Compound & Space group & Functional & Electron effective mass [m_0] \\
\hline
CuC$_{2}$N$_{3}$ & Cmcm & optB88-vdW & 0.39 \\